## AlGeSiO6 in P2, no. 3, (001) plane strained biaxially by +0.8%
LDA results
theoretical VBM–CBM gap: 0.00 eV

## OsCr2O6 in P4_2/mnm, no. 136
PBE+U results
maximum local spin moment: 2.890 μ_B